First-principles data

BeMnPaO5 in C2/c was studied in HSE06, where its size of the largest magnetic moment inside any manganese atomic sphere equals 3.30 μ_B.
Within r2SCAN, Y(SeO₃)F in P2₁/m (remark: elastically unstable) is found to have an elastic modulus c11 of 167 GPa, an elastic modulus c12 of 14.0 GPa, an elastic modulus c13 of 24.5 GPa, an elastic modulus c22 of 180 GPa, an elastic modulus c23 of 34.6 GPa and an elastic modulus c33 of 137 GPa.
Within r2SCAN + SOC, YMgScS₄ in Imma is found to have a r2SCAN+SOC band gap of 2.06 eV.
Within r2SCAN+rVV10, Cs₂AuI₄ in P4/mmm is found to have a volume per atom of 49.2 A^3/atom.
Within r2SCAN, Ag3OF in P21/c is found to have an Ag 4d orbital occupancy per atom of 9.8, a silver 4d band centre (filled states only, valence band top at zero) of -3.06 eV, an O 2p orbital occupancy per atom of 5.0, an oxygen 2p band centre (filled states only, valence band top at zero) of -3.32 eV, a F 2p orbital occupancy per atom of 5.7 and a fluorine 2p band centre (filled states only, valence band top at zero) of -3.84 eV.
Within r2SCAN, PdPtGe₂ in P2₁/m is found to have a product of resistivity and electron mean free path along the least favourable axis of 22.0 ×10⁻¹⁶ Ω m².
Within r2SCAN+rVV10, Sn₂OF₂ in C2/m is found to have a m_e* at 11° from the ab-plane normal of 0.41 mₑ, an electron effective mass m_e* along the b direction of 1.0 mₑ and an effective mass m_n* for electrons 11° away from the a axis of 1.4 mₑ.
Within r2SCAN+rVV10, Cs₃Sb₂Br₃Cl₆ in P3̄m1 is found to have a magnitude of e²qQ/h at the Br site of 188 MHz, a highest Br NQR frequency of 94.1 MHz, a main component V_zz of the EFG tensor at Cl of 13.6 ×10²¹ V/m², an electric field gradient asymmetry η at the chlorine nucleus of 0.01, a magnitude of e²qQ/h at the Cl site of 26.8 MHz and a highest Cl NQR frequency of 13.4 MHz.
Within r2SCAN+rVV10, Y2PdTe3 in Pnma is found to have a Pd–Te nearest-neighbor distance of 2.61 Å, an Y–Pd nearest-neighbor distance of 3.10 Å and an Y–Te nearest-neighbor distance of 3.14 Å.
Rb2Zn3PuF12 in R-3m was studied in r2SCAN, where its enthalpy of formation equals -3.03 eV per atom.
The 121Sb Mössbauer spectrum of LaBiSb2 in P4/mmm was studied in r2SCAN+rVV10, where its isomer shift (IS) at the Sb site relative to InSb equals -2.05 mm/s, its nuclear quadrupole coupling constant of antimony equals -15.69 mm/s, its main component V_zz of the EFG tensor at Sb equals 35.8 ×10²¹ V/m² and its electric field gradient asymmetry η at the antimony nucleus equals 0.23.
Within r2SCAN+U+rVV10, K₃Ag₂MnCl₈ in P3̄m1 is found to have an Ag–Cl nearest-neighbor distance of 2.37 Å, a Mn–Cl nearest-neighbor distance of 2.42 Å and a K–Cl nearest-neighbor distance of 2.93 Å.